DFT-LDA predicts that tetragonal TiW3 (P4/nmm) has a mean density of states in a window of roughly ±0.2 eV centred on E_F of 0.973 states/eV per atom.